Calculated properties

## hydroxylated monoclinic HfO<sub>2</sub>(-111) surface (2.3 terminal OH/nm², 2.3 bridging OH/nm²), surface Hf atom (bonded to 6 O and H; 1.6 Å below the adsorbate-free surface's top heavy atom; one of 2 alike) beside intact adsorbed BH3, surface coverage 0.76 nm⁻²
PBEsol ΔSCF on r2SCAN+rVV10 geometries results
remark: its lab check passed, but had no case like this; its calibration, in a metal, may not carry over; less sure for a transition metal in a compound
core-level Hf 4f7/2 binding energy (from the vacuum level of the adsorbate-free surface, calibrated to one measured line): 21.20 eV